Simulation summary

crystal & symmetry & system & method & remark & result \\
\hline
a single Co adatom on Ta(110) with Ti in a quarter of its top layer & - & - & PBEsol & functionals disagree on its spin; the added element's arrangement is assumed & shortest distance to an Ta atom at the most stable adsorption site 2.34 Å; perpendicular height over the clean surface's highest atom, in the most favorable site 1.60 Å; Bader charge at the most stable site -0.72 e; adatom local spin magnetic moment, magnitude, by Hirshfeld analysis at the energetically most favourable site 0.00 μ_B \\
amorphous Ga-Zn-O with Ga:Zn = 1:2 & - & Ga atom (bonded to 4 O; 3.85 Å from the defect) at an O vacancy (charge 0; the missing O was bonded to 2 Ga and 1 Zn; nearest metals Zn at 1.5 Å, Ga at 1.9 Å, Ga at 2.4 Å, Ga at 2.9 Å and Zn at 3.2 Å) & HSE06 on r²SCAN geometries & such values missed their lab check; a learned potential made the glass; includes a lasting rearrangement of the glass & ⁷¹Ga quadrupole coupling constant (C_Q) 24.0 MHz \\
bare ruthenium (0001) substrate & - & band of the torsion of CH3 bonded to N (6 modes per cell) at the reacting site after the step Ti(NMe2)4 → Ti(NMe2)3* + NMe2*, slab model with a cell area of 1.0 nm² & PBEsol & such values missed their lab check in r2SCAN+rVV10; the product may have lower forms & intensity-weighted centroid of the harmonic frequencies 314 cm^-1 \\
Pd$_{2}$Si & P$\bar{6}$2m & Al$_{Pd}$ defect, most favorable crystallographically distinct site, rich conditions limited only by the pure elements or spontaneous vacancies, no other intermetallics or compounds included & optB86b-vdW on r²SCAN geometries & not checked against measurements & dissolution energy of Al from bulk Al (Pd-rich) 0.44 eV; dissolution energy of Al from bulk Al (Si-rich) -0.57 eV \\
clean GaAs(110) & - & etch step CHF3(g) → CHF2 (on 1 As) + F (on 1 Ga) (CHF3 breaking its C-F bond), lateral cell size: 1.35 nm² & RPBE//r²SCAN+rVV10 & not checked against measurements & reactant adsorption energy (negative if bound) 0.10 eV; energy of reaction (infinitely separated reactants to product) -0.06 eV \\
SnSe$_{2}$-supported ZrSSe layer (S-Zr-Se bottom to top) under the AbC AbC → AbC BcA sliding transition & - & stacking notation starts at the bottom, capitals mark anions, common in-plane lattice imposed on the layers & LDA & not checked against measurements & maximum lateral shear stress between the layers, starting from AbC AbC stacking 394 MPa \\
monoclinic ZrO2 & P21/c & Ga on Zr's site next to N on O's site, charge +3, spin 1/2, on the O site with 3 Zr at a mean 2.09 Å, about C1 symmetry, nucleus: Zr with 7 O at 2.03 to 2.43 Å, 3.44 Å from the atom with the most spin & PBEsol on HSE06 geometries & the isotropic part is numerically unsure by about 3 MHz; the isotropic part lacks core polarization & ⁹¹Zr isotropic hyperfine coupling constant -4.64 MHz \\
an extra Rh atom in amorphous Ta2O5 & - & charge +1, mean over cells' lowest sites & r2SCAN & a learned potential made the glass & Q$_{B}$(Rh) 0.66 e; net spin moment 0.0 μ_B \\
amorphous phase of In-Ga-Zn-O with 1:3:2 cation stoichiometry & - & O atom (neighbours Ga at 1.92 Å (which has 4 O), Ga at 2.02 Å (4 O), Zn at 2.04 Å (4 O), Zn at 2.14 Å (4 O)), non-defective cell, melt-quench realization 8, spectrum broadened by 1 eV, photon energies calibrated using the experimental ZnO peak & r²SCAN with a full core hole & such values missed their lab check; a learned potential made the glass & O K-edge onset energy (σ = 0.25 Mb) 532.91 eV; centre of gravity of the oxygen K-edge X-ray absorption spectrum over 528–548 eV 538.29 eV; oxygen K-edge absorption peak energy (1st of 2 peaks) 534.6 eV; E$_{peak}$ (O K-edge XAS, 2nd of 2 peaks) 544.6 eV \\
a vacancy of O at the 180° domain wall on (010) in polar orthorhombic (Pca21) HfO2 & - & with the tetragonal pattern kept and the polar layers in register, at +1% biaxial strain across the polar axis, charge 0, defect at (0.25, 0.75, 0.25) of the non-polar parent's cell, 3-fold O site, one defect per 53 Å² of wall, wall moving with oxygen staying in its cation tetrahedron & HSE06 on r²SCAN+rVV10 geometries & not checked against measurements & migration barrier for the domain-wall step through the defect, easier direction 0.164 eV; migration barrier for the domain-wall step through the defect, harder direction 0.165 eV; largest overall uphill energy for the domain wall to get past the defect, easier of the two directions 0.392 eV; overall energy barrier for the domain wall to pass the defect, harder direction 0.393 eV; barrier to domain-wall motion in the defect-free reference, same wall area 0.318 eV \\
O interstitial near the amorphous ZrO$_{2}$/amorphous Al$_{2}$O$_{3}$ interface & - & depth 2.6 Å in amorphous Al$_{2}$O$_{3}$ measured from interface 2, bonds to 2 Al and 1 O in the +2 charge state and to 3 Al in the -2 state, Fermi energy at the VBM of a-ZrO$_{2}$, referenced to molecular O$_{2}$ & HSE06 & one site in one model; the defect moves or rebonds away from this site; not converged with the cell's size; its depth differs with its charge; not checked against measurements & defect formation energy in charge state -2 5.11 eV \\
C3≡Si• dangling bond near the SiO$_{2}$/4H-SiC polar-face interfaces, model 3 & - & 0.6 Å into the 4H-SiC from interface 1, the Si face, (0001), of 4H-SiC against SiO2, total charge 0, reaction: Si• + H2O → Si-OH + H & HSE06 & one path at one site in one model; the released atom ends up bonded, not free; not checked against measurements & energy of the reaction-path starting point relative to the neutral dangling bond and H$_{2}$O at infinite separation -0.04 eV; final-state energy on the reaction path, measured from the unreacted neutral dangling bond and isolated H$_{2}$O -2.33 eV \\